Relaxed structures from a DFT study of Ga on P's site at the B core of the 30° Shockley partial in BP (F-43m)

They can include metastable forms and reference structures, such as a clean host or a free molecule. Learned potentials proposed many of the starting structures, and made any amorphous part.

The defect in the perfect supercell (B288GaP287), relaxed in r2SCAN:
576
Lattice="16.6672 -15.714 0 16.6672 15.714 0 0 0 12.8304" pbc="T T T"
P 16.666 -13.75 0
B 18.517 -13.095 0
P 12.962 -11.132 -0.001
P 18.516 -11.131 0
B 14.813 -10.477 0
B 20.366 -10.475 0.001
P 9.26 -8.513 -0.001
P 14.813 -8.512 0
P 20.365 -8.511 0.001
B 11.111 -7.857 -0.001
B 16.664 -7.856 0
B 22.214 -7.855 0.003
P 11.111 -5.892 -0.001
P 16.663 -5.892 0
P 22.203 -5.891 0.009
B 7.41 -5.237 0
B 12.962 -5.236 -0.001
B 18.514 -5.237 0
B 24.043 -5.243 0.011
P 7.409 -3.272 0
P 12.962 -3.271 0
P 18.516 -3.273 0
P 24.07 -3.277 0.001
P 29.632 -3.278 -0.001
B 3.707 -2.617 0
B 9.26 -2.617 0
B 14.813 -2.617 -0.001
B 20.368 -2.619 -0.001
B 25.923 -2.62 0.002
P 3.705 -0.653 0
P 9.26 -0.652 0
P 14.815 -0.651 0
P 20.37 -0.654 -0.001
P 25.925 -0.657 0
P 31.483 -0.657 0
B 0 0 0
B 5.556 0.002 0
B 11.111 0.003 0
B 16.667 0.003 0
B 22.222 -0.001 -0.001
P 5.554 1.966 0
P 11.111 1.969 0.001
P 16.668 1.967 0
P 22.223 1.963 -0.001
B 7.406 2.622 0.001
B 12.963 2.62 0
B 18.52 2.621 0
B 29.63 2.616 -0.001
P 7.404 4.585 0.001
P 12.968 4.589 0.007
P 18.521 4.585 0
P 24.076 4.582 -0.001
B 9.255 5.242 0.005
B 14.819 5.242 0.001
B 20.373 5.239 0
B 25.927 5.236 -0.001
P 9.255 7.206 0.004
P 14.819 7.208 0.001
P 20.374 7.203 0
B 11.102 7.865 0.013
B 16.674 7.86 0.002
B 22.226 7.858 0
P 11.098 9.833 0.019
P 16.687 9.824 0.007
P 22.227 9.822 0
B 18.534 10.477 0.006
P 18.524 12.441 0.001
B 14.817 13.093 -0.001
B 15.74 -13.095 1.603
P 15.739 -11.131 1.604
P 21.294 -11.13 1.604
B 12.036 -10.477 1.603
B 17.59 -10.476 1.604
P 12.036 -8.512 1.603
P 17.588 -8.511 1.604
P 23.144 -8.51 1.605
B 8.335 -7.857 1.603
B 13.887 -7.856 1.603
B 19.439 -7.856 1.605
B 24.995 -7.855 1.608
P 8.336 -5.892 1.603
P 13.886 -5.891 1.603
P 19.434 -5.891 1.607
P 24.996 -5.891 1.605
B 10.187 -5.237 1.603
B 15.736 -5.236 1.603
B 21.28 -5.238 1.608
B 26.855 -5.243 1.623
P 4.633 -3.273 1.604
P 10.186 -3.272 1.603
P 15.739 -3.271 1.603
P 21.292 -3.273 1.605
P 26.852 -3.277 1.604
B 6.484 -2.617 1.604
B 12.037 -2.617 1.603
B 17.59 -2.617 1.603
B 23.144 -2.619 1.604
B 28.705 -2.621 1.602
P 0.927 -0.655 1.603
P 6.482 -0.653 1.604
P 12.037 -0.651 1.604
P 17.592 -0.653 1.603
P 23.147 -0.655 1.603
P 28.704 -0.658 1.603
B 2.778 0.001 1.604
B 8.334 0.002 1.604
B 13.889 0.003 1.603
B 19.444 0.001 1.603
B 24.999 0 1.603
B 30.556 -0.001 1.603
P 2.776 1.965 1.604
P 8.333 1.966 1.604
P 13.89 1.968 1.605
P 19.445 1.965 1.603
P 25 1.964 1.603
P 30.556 1.963 1.603
B 4.628 2.62 1.604
B 10.184 2.622 1.605
B 15.742 2.622 1.604
B 21.297 2.62 1.603
B 26.852 2.616 1.603
P 10.185 4.586 1.605
P 15.744 4.586 1.605
P 21.298 4.583 1.603
P 26.853 4.581 1.603
B 6.478 5.24 1.605
B 12.037 5.241 1.607
B 17.596 5.24 1.605
B 23.15 5.238 1.603
P 12.038 7.205 1.607
P 17.597 7.203 1.605
P 23.151 7.202 1.603
B 13.89 7.861 1.604
B 19.449 7.858 1.604
P 13.89 9.825 1.6
P 19.455 9.823 1.606
B 15.746 10.476 1.603
B 21.304 10.477 1.606
P 15.743 12.44 1.603
B 17.596 13.095 1.604
P 16.666 -13.75 3.207
B 18.517 -13.094 3.207
P 12.962 -11.132 3.207
P 18.516 -11.13 3.208
B 14.813 -10.476 3.207
B 20.367 -10.475 3.208
P 9.26 -8.512 3.207
P 14.812 -8.511 3.207
P 20.366 -8.511 3.208
B 11.111 -7.857 3.207
B 16.663 -7.856 3.208
B 22.217 -7.855 3.208
P 11.111 -5.892 3.207
P 16.659 -5.891 3.208
P 22.214 -5.891 3.207
B 7.412 -5.237 3.207
B 12.962 -5.236 3.208
B 18.507 -5.237 3.208
B 24.067 -5.239 3.207
P 7.41 -3.273 3.207
P 12.962 -3.271 3.208
P 18.514 -3.272 3.207
P 24.073 -3.274 3.207
P 29.631 -3.275 3.207
B 3.706 -2.618 3.207
B 9.261 -2.617 3.208
B 14.813 -2.616 3.208
B 20.366 -2.617 3.207
B 25.925 -2.618 3.206
P 3.704 -0.654 3.207
P 9.26 -0.653 3.208
P 14.815 -0.651 3.208
P 20.369 -0.653 3.207
P 25.925 -0.655 3.206
P 31.483 -0.656 3.207
B 0 0 3.207
B 5.556 0.002 3.207
B 11.111 0.003 3.208
B 16.667 0.002 3.208
B 22.221 0.001 3.207
B 27.778 -0.002 3.207
P 5.555 1.966 3.208
P 11.112 1.967 3.208
P 16.668 1.966 3.208
P 22.223 1.965 3.207
P 27.778 1.962 3.207
B 7.406 2.621 3.208
B 12.963 2.622 3.208
B 18.52 2.62 3.207
B 24.074 2.62 3.207
B 29.63 2.618 3.207
P 7.405 4.585 3.208
P 12.965 4.586 3.209
P 18.521 4.584 3.208
P 24.075 4.583 3.207
B 9.257 5.241 3.208
B 14.817 5.242 3.208
B 20.373 5.238 3.207
B 25.927 5.237 3.207
P 9.257 7.205 3.208
P 14.817 7.206 3.208
P 20.375 7.202 3.207
B 11.109 7.861 3.209
B 16.67 7.859 3.208
B 22.226 7.857 3.207
P 11.109 9.824 3.207
P 16.67 9.823 3.207
P 22.23 9.822 3.207
B 12.965 10.475 3.207
B 18.524 10.477 3.207
P 18.522 12.441 3.207
B 14.817 13.094 3.207
B 15.74 -13.095 4.811
P 15.739 -11.131 4.811
P 21.294 -11.129 4.811
B 12.036 -10.477 4.811
B 17.59 -10.475 4.811
P 12.037 -8.512 4.811
P 17.589 -8.511 4.811
P 23.144 -8.51 4.811
B 8.335 -7.857 4.811
B 13.887 -7.856 4.811
B 19.439 -7.856 4.811
B 24.995 -7.854 4.808
P 8.336 -5.892 4.811
P 13.887 -5.891 4.812
P 19.434 -5.891 4.808
P 24.996 -5.89 4.809
B 10.187 -5.237 4.812
B 15.736 -5.236 4.812
B 21.28 -5.237 4.807
B 26.855 -5.242 4.792
P 4.633 -3.272 4.81
P 10.186 -3.272 4.811
P 15.739 -3.271 4.812
P 21.292 -3.273 4.809
P 26.852 -3.275 4.808
B 6.484 -2.617 4.811
B 12.037 -2.616 4.812
B 17.59 -2.617 4.812
B 23.144 -2.618 4.809
B 28.705 -2.621 4.811
P 0.927 -0.654 4.811
P 6.483 -0.653 4.811
P 12.037 -0.651 4.811
P 17.592 -0.653 4.811
P 23.147 -0.654 4.81
P 28.705 -0.657 4.81
B 2.778 0.001 4.811
B 8.334 0.003 4.811
B 13.889 0.003 4.812
B 19.444 0.001 4.811
B 24.999 0.002 4.809
B 30.556 -0.001 4.811
P 2.777 1.965 4.811
P 8.333 1.967 4.811
P 13.89 1.969 4.811
P 19.445 1.965 4.811
P 25 1.965 4.81
P 30.556 1.963 4.811
B 4.628 2.621 4.811
B 10.184 2.623 4.811
B 15.742 2.622 4.812
B 21.297 2.62 4.811
B 26.852 2.617 4.811
P 10.185 4.587 4.811
P 15.744 4.587 4.811
P 21.299 4.584 4.811
P 26.853 4.582 4.811
B 6.478 5.24 4.811
B 12.037 5.242 4.81
B 17.596 5.24 4.811
B 23.15 5.238 4.811
P 12.037 7.207 4.811
P 17.597 7.204 4.81
P 23.151 7.202 4.811
B 13.89 7.861 4.812
B 19.45 7.858 4.81
P 13.89 9.825 4.815
P 19.455 9.823 4.808
B 15.746 10.476 4.811
B 21.305 10.477 4.809
P 15.744 12.441 4.811
B 17.596 13.095 4.811
P 16.666 -13.75 6.415
B 18.517 -13.094 6.415
P 12.962 -11.132 6.415
P 18.516 -11.13 6.415
B 14.813 -10.476 6.415
B 20.367 -10.475 6.415
P 9.26 -8.512 6.415
P 14.813 -8.511 6.415
P 20.366 -8.511 6.414
B 11.111 -7.857 6.415
B 16.664 -7.856 6.415
B 22.215 -7.855 6.412
P 11.111 -5.892 6.415
P 16.663 -5.891 6.415
P 22.204 -5.891 6.405
B 7.411 -5.237 6.415
B 12.962 -5.236 6.416
B 18.514 -5.237 6.415
B 24.043 -5.242 6.404
P 7.409 -3.272 6.415
P 12.962 -3.271 6.415
P 18.517 -3.272 6.415
P 24.07 -3.276 6.412
P 29.632 -3.277 6.414
B 3.708 -2.617 6.414
B 9.261 -2.617 6.415
B 14.814 -2.616 6.416
B 20.368 -2.618 6.415
B 25.923 -2.615 6.409
P 3.705 -0.653 6.414
P 9.26 -0.651 6.415
P 14.815 -0.651 6.415
P 20.37 -0.654 6.415
P 25.925 -0.654 6.412
P 31.483 -0.656 6.414
B 0.001 0 6.415
B 5.556 0.002 6.415
B 11.111 0.004 6.416
B 16.667 0.003 6.415
B 22.222 0 6.415
B 27.778 -0.006 6.415
P 5.555 1.966 6.415
P 11.111 1.97 6.415
P 16.668 1.967 6.415
P 22.223 1.964 6.415
P 27.779 1.96 6.415
B 7.406 2.622 6.414
B 12.963 2.622 6.417
B 18.52 2.621 6.415
B 24.075 2.617 6.415
B 29.63 2.617 6.415
P 7.404 4.586 6.415
P 12.967 4.591 6.411
P 18.521 4.585 6.415
P 24.076 4.582 6.415
B 9.255 5.243 6.412
B 14.819 5.243 6.415
B 20.373 5.239 6.415
B 25.927 5.236 6.415
P 9.256 7.207 6.413
P 14.819 7.208 6.415
P 20.374 7.203 6.415
B 11.102 7.869 6.406
B 16.674 7.861 6.413
B 22.226 7.858 6.415
P 11.096 9.838 6.395
P 16.688 9.825 6.407
P 22.227 9.822 6.414
B 12.963 10.476 6.42
B 18.534 10.477 6.408
P 18.525 12.442 6.413
B 14.818 13.094 6.415
B 26.788 -5.243 7.91
B 15.74 -13.096 8.019
P 15.739 -11.131 8.019
P 21.293 -11.129 8.018
B 12.036 -10.478 8.019
B 17.59 -10.475 8.019
P 12.036 -8.512 8.019
P 17.59 -8.511 8.019
P 23.143 -8.508 8.017
B 8.335 -7.857 8.019
B 13.887 -7.857 8.019
B 19.441 -7.856 8.019
B 24.991 -7.848 8.007
P 8.335 -5.892 8.019
P 13.887 -5.891 8.019
P 19.441 -5.891 8.019
P 24.985 -5.88 7.994
B 10.186 -5.237 8.019
B 15.738 -5.236 8.019
B 21.292 -5.238 8.018
P 4.632 -3.272 8.018
P 10.186 -3.271 8.019
P 15.74 -3.272 8.019
P 21.295 -3.274 8.018
P 26.848 -3.29 8.008
B 6.484 -2.617 8.018
B 12.037 -2.616 8.019
B 17.591 -2.617 8.019
B 23.147 -2.621 8.018
B 28.705 -2.638 8.021
P 0.929 -0.653 8.018
P 6.482 -0.652 8.019
P 17.593 -0.653 8.019
P 23.148 -0.657 8.018
P 28.705 -0.666 8.019
P 12.037 -0.649 8.019
B 2.779 0.002 8.018
B 8.334 0.003 8.019
B 13.889 0.004 8.02
B 19.445 0.001 8.019
B 25.001 -0.006 8.018
B 30.557 -0.005 8.019
P 2.777 1.966 8.018
P 8.332 1.969 8.019
P 13.89 1.971 8.019
P 19.445 1.965 8.019
P 25.001 1.96 8.019
P 30.555 1.961 8.018
B 4.628 2.621 8.018
B 10.184 2.623 8.019
B 15.743 2.623 8.019
B 21.298 2.619 8.018
B 26.853 2.614 8.019
P 10.182 4.596 8.017
P 15.744 4.587 8.019
P 21.298 4.584 8.019
P 26.853 4.58 8.019
B 6.476 5.241 8.017
B 12.038 5.233 8.018
B 17.596 5.241 8.019
B 23.15 5.238 8.019
P 12.042 7.237 8.01
P 17.597 7.205 8.018
P 23.151 7.202 8.019
B 13.903 7.871 8.022
B 19.45 7.859 8.018
P 13.923 9.84 8.02
P 19.452 9.823 8.017
B 15.77 10.474 8
B 21.302 10.477 8.018
P 15.749 12.441 8.016
B 17.599 13.097 8.017
P 16.668 -13.748 9.622
B 18.519 -13.093 9.623
P 12.962 -11.133 9.622
P 18.517 -11.129 9.623
B 14.813 -10.477 9.623
B 20.368 -10.474 9.623
P 9.26 -8.512 9.622
P 14.813 -8.512 9.623
P 20.368 -8.51 9.623
B 11.111 -7.857 9.623
B 16.664 -7.857 9.623
B 22.219 -7.854 9.623
P 11.111 -5.891 9.623
P 16.664 -5.892 9.623
P 22.224 -5.891 9.623
B 7.41 -5.237 9.623
B 12.962 -5.237 9.623
B 18.514 -5.237 9.623
B 24.078 -5.24 9.622
P 7.409 -3.271 9.623
P 12.963 -3.271 9.623
P 18.517 -3.273 9.623
P 24.074 -3.279 9.622
P 29.65 -3.285 9.621
B 3.707 -2.618 9.622
B 9.261 -2.616 9.623
B 14.814 -2.617 9.623
B 20.369 -2.619 9.622
B 25.93 -2.639 9.62
P 3.704 -0.653 9.622
P 14.815 -0.651 9.623
P 20.37 -0.655 9.622
P 25.928 -0.667 9.621
P 31.488 -0.652 9.622
P 9.26 -0.65 9.623
B 0.004 0.003 9.622
B 5.556 0.001 9.623
B 11.111 0.005 9.623
B 16.667 0.003 9.623
B 22.223 -0.001 9.622
B 27.779 -0.011 9.622
P 5.553 1.966 9.623
P 11.111 1.974 9.623
P 16.668 1.967 9.623
P 22.223 1.963 9.622
P 27.778 1.957 9.622
B 7.405 2.619 9.623
B 12.964 2.624 9.623
B 18.52 2.621 9.623
B 24.075 2.617 9.622
B 29.629 2.614 9.622
P 7.396 4.586 9.623
P 12.966 4.597 9.624
P 18.521 4.585 9.623
P 24.076 4.582 9.622
B 9.25 5.227 9.624
B 14.821 5.244 9.623
B 20.373 5.239 9.622
B 25.927 5.236 9.622
P 9.239 7.224 9.624
P 14.821 7.209 9.623
P 20.374 7.203 9.622
B 11.101 7.646 9.629
B 16.675 7.861 9.623
B 22.226 7.858 9.622
P 16.676 9.825 9.622
P 22.227 9.823 9.622
Ga 11.122 9.964 9.616
B 13.092 10.478 9.622
B 18.527 10.477 9.622
P 18.522 12.441 9.622
B 14.826 13.102 9.622
B 15.74 -13.096 11.226
P 15.739 -11.132 11.226
P 21.292 -11.13 11.227
B 12.037 -10.478 11.226
B 17.59 -10.476 11.227
P 12.036 -8.512 11.226
P 17.59 -8.511 11.226
P 23.142 -8.509 11.229
B 8.335 -7.857 11.226
B 13.887 -7.857 11.226
B 19.441 -7.856 11.227
B 24.989 -7.851 11.24
P 8.335 -5.892 11.226
P 13.887 -5.891 11.226
P 19.44 -5.892 11.226
B 10.186 -5.237 11.226
B 15.738 -5.237 11.226
B 21.291 -5.238 11.227
P 4.632 -3.272 11.226
P 10.186 -3.271 11.226
P 15.739 -3.272 11.226
P 21.295 -3.274 11.226
P 26.851 -3.295 11.229
B 6.484 -2.617 11.226
B 12.037 -2.616 11.226
B 17.591 -2.617 11.226
B 23.147 -2.621 11.225
B 28.706 -2.639 11.221
P 0.928 -0.654 11.226
P 6.482 -0.652 11.227
P 17.593 -0.653 11.226
P 23.148 -0.657 11.226
P 28.704 -0.667 11.224
P 12.037 -0.65 11.227
B 2.779 0.002 11.227
B 8.334 0.003 11.227
B 13.889 0.003 11.226
B 19.445 0.001 11.226
B 25.001 -0.006 11.225
B 30.556 -0.006 11.225
P 2.777 1.965 11.227
P 8.332 1.969 11.227
P 13.89 1.97 11.227
P 19.445 1.965 11.226
P 25.001 1.96 11.225
P 30.555 1.96 11.226
B 4.628 2.621 11.227
B 10.184 2.622 11.228
B 15.743 2.623 11.227
B 21.298 2.619 11.226
B 26.853 2.614 11.225
P 10.182 4.595 11.23
P 15.744 4.587 11.227
P 21.298 4.584 11.226
P 26.853 4.58 11.225
B 6.475 5.24 11.229
B 12.039 5.23 11.232
B 17.596 5.241 11.227
B 23.15 5.238 11.226
P 12.043 7.23 11.241
P 17.597 7.205 11.227
P 23.151 7.202 11.226
B 13.903 7.869 11.225
B 19.449 7.859 11.227
P 13.922 9.838 11.225
P 19.451 9.823 11.227
B 15.769 10.473 11.245
B 21.302 10.477 11.226
P 15.748 12.44 11.228
B 17.598 13.097 11.227
P 24.984 -5.883 11.251
B 26.786 -5.252 11.337
B 27.779 -0.007 12.828
P 27.779 1.96 12.829
B 24.075 2.617 12.829
B 12.963 10.475 12.824
